First-principles data

Calculations on a Ti atom (bonded to 4 Br, and to Ni of the surface) of intact adsorbed TiBr4 on pristine NiAl(110) (coverage 1.08 per nm²) with r2SCAN ΔSCF on r2SCAN+rVV10 geometries (remark: not checked against measurements; less sure for a transition metal in a compound) yield a core-level Ti 2p3/2 binding-energy shift (relative to Ti bonded to 4 Br in gaseous TiBr4, after adding the adsorbate-free surface's work function) of -4.30 eV, an initial-state part of the Ti 2p3/2 shift (relative to Ti bonded to 4 Br in gaseous TiBr4, after adding the adsorbate-free surface's work function) of -0.89 eV and a final-state (screening) part of the Ti 2p3/2 shift (relative to Ti bonded to 4 Br in gaseous TiBr4, after adding the adsorbate-free surface's work function) of -3.41 eV.

With PBEsol ΔSCF on r2SCAN+rVV10 geometries, we obtain for a surface Ti atom (bonded to 5 N, and to I of the adsorbate; level with the adsorbate-free surface's top heavy atom; one of 2 alike) beside intact adsorbed SiH2I2 on pristine TiN(100) (coverage 0.86 per nm²) (remark: its lab check passed, but had no case like this; partly dissociated, with a bond stretched by over 18%) a core-level Ti 2p3/2 binding-energy shift (relative to the substrate's own line) of 0.20 eV.

With PBEsol ΔSCF on r2SCAN+rVV10 geometries, we obtain for a surface Ti atom (bonded to H and 7 Si, and to C and Ga of the adsorbate; level with the adsorbate-free surface's top heavy atom) beside reacted GaEt3 (split into C4H10Ga (on Si and Ti) and C2H5 (on Si and Ti)) on bare C54-TiSi2(001) (coverage 0.64 per nm²) (remark: its lab check passed, but had no case like this; the thin slab distorts; the surface is metastable, as it has a lower form; other products may be lower) a core-level Ti 2p3/2 binding-energy shift (relative to the substrate's own line) of 0.45 eV.

With PBEsol ΔSCF on r2SCAN+rVV10 geometries, we obtain for a surface Ti atom (bonded to 6 O; 1.4 Å below the adsorbate-free surface's top heavy atom) beside the adsorbed product of the step O-Ti(OiPr)3* + H2O → O-Ti(OH)(OiPr)2* + iPrOH (earlier: Ti(OiPr)4 binds at O-H and loses OiPr as iPrOH) on hydroxylated anatase TiO$_2$(001) surface (4.7 terminal OH/nm²) (coverage 0.78 per nm²) (remark: its lab check passed, but had no case like this; the real surface's full reconstruction is left out; the product may have lower forms; less sure for a transition metal in a compound) a core-level Ti 2p3/2 binding-energy shift (relative to the substrate's own line) of -0.28 eV.

Calculations on a Ti atom (bonded to 4 Br) of gaseous titanium tetrabromide (TiBr4) (isolated molecule) with RPBE ΔSCF on r2SCAN+rVV10 geometries (remark: less sure for a transition metal in a compound) yield a core-level Ti 2p3/2 binding-energy shift (relative to Ti bonded to 4 Cl in gaseous TiCl4) of -0.86 eV.

Calculations on a Ti atom (bonded to 4 I) of gaseous titanium tetraiodide (TiI4) (isolated molecule) with PBEsol ΔSCF on r2SCAN+rVV10 geometries (remark: less sure for a transition metal in a compound) yield a core-level Ti 2p3/2 binding-energy shift (relative to Ti bonded to 4 Cl in gaseous TiCl4) of -1.73 eV.